r2SCAN+rVV10 gives OsAlP (100) [Aea2, #41] (remark: may be polar) an E_surf of 2.16 J/m².
DFT (r2SCAN) predicts that InGa2SnO6 (301) [Pnnm, #58] (remark: perhaps lowered by a distortion) has an E_surf of 0.39 J/m².
DFT (r2SCAN) gives the (100) face of NbO2 (niobium dioxide) [P2_1/c, #14] an E_surf of 1.21 J/m².
DFT (r2SCAN) predicts that the (101) face of Sr2CeO4 (distrontium cerate) [Pbam, #55] has an E_surf of 0.94 J/m².
DFT (r2SCAN) predicts that WNiB2 (31-1) [C2/m, #12] (without spin polarization) has an E_surf of 2.41 J/m².
r2SCAN+rVV10 predicts that Hg2TlBi2 (101) [I4/mmm, #139] has an E_surf of 0.37 J/m².
DFT (r2SCAN) gives the (20-21) surface of PdP [P63/mmc] an E_surf of 0.57 J/m².
r2SCAN+rVV10 predicts that the (110) surface of Hf2Si3 [I-4m2] has an E_surf of 2.00 J/m².
DFT (r2SCAN) predicts that cubic magnesium germanide (111) has an E_surf of 0.65 J/m².
r2SCAN+rVV10 gives Ca2MgTe3 (01-12) [R-3m, #166] an E_surf of 0.57 J/m².
DFT (r2SCAN) gives LaYO2Te (103) [I4mm, #107] an E_surf of 0.73 J/m².
DFT (r2SCAN) gives Zr5Mo (310) [C2/m, #12] an E_surf of 1.78 J/m².
r2SCAN+rVV10 predicts that GeTe3 (114) [P4/mmm, #123] (remark: perhaps lowered by a distortion) has an E_surf of 0.30 J/m².
r2SCAN+U predicts that Ag3Cu5O4 (10-1) [C2/m, #12] has an E_surf of 0.48 J/m².
r2SCAN+rVV10 gives ordered In0.8Ga0.2N (10-2) [P2_1, #4] an E_surf of 1.70 J/m².
DFT (r2SCAN) predicts that Hf2Ni2Sn (100) [P4_2/mnm, #136] (without spin polarization) has an E_surf of 2.04 J/m².
r2SCAN+rVV10 gives the (01-15) face of LiVO3 (lithium metavanadate) [R3c, #161] an E_surf of 1.00 J/m².
DFT (r2SCAN) predicts that ordered GeAs1.5P0.5 (001) [Cm, #8] has an E_surf of 0.08 J/m².
DFT (r2SCAN) predicts that Li2MgCrRe2B6P12 (110) [Cmc2_1, #36] (without spin polarization) has an E_surf of 1.86 J/m².
DFT (r2SCAN) predicts that Mn2Pd5Sn (010) [Pbam, #55] has an E_surf of 1.48 J/m².
DFT (r2SCAN) gives the (10-15) surface of TiSiC2 [P3m1] (remark: may be polar) an E_surf of 2.28 J/m².
r2SCAN+rVV10 predicts that Zr10Ir9AuGe2Sb8 (010) [Cm, #8] (remark: may be polar) has an E_surf of 1.97 J/m².
DFT (r2SCAN) predicts that LiPd3H4 (001) [I4/mmm, #139] has an E_surf of 0.91 J/m².
DFT-PBEsol predicts that MgAl3 (0001) [R-3m, #166] has an E_surf of 0.82 J/m².
DFT (r2SCAN) gives Zn4P6N12S (310) [I-43m, #217] (remark: may be polar) an E_surf of 2.20 J/m².
r2SCAN+rVV10 gives the (210) surface of ZnSbAsO4 [Pbam] an E_surf of 0.59 J/m².
r2SCAN+rVV10 gives ordered Hg0.5Cd0.5Te (210) [F-43m, #216] an E_surf of 0.43 J/m².
r2SCAN+rVV10 predicts that InGe2P (201) [Cm, #8] (remark: may be polar) has an E_surf of 0.95 J/m².
DFT (r2SCAN) predicts that YHfTaB6 (10-13) [P6mm, #183] has an E_surf of 2.62 J/m².
DFT (r2SCAN) predicts that the (01-12) face of Rb2PtF6 (rubidium hexafluoroplatinate(IV)) [P-3m1, #164] has an E_surf of 0.20 J/m².
r2SCAN+rVV10 predicts that Sc4Mg4O3 (211) [F-43m, #216] has an E_surf of 0.82 J/m².
DFT (r2SCAN) gives AlSnF5 (001) [P2_1/c, #14] an E_surf of 0.08 J/m².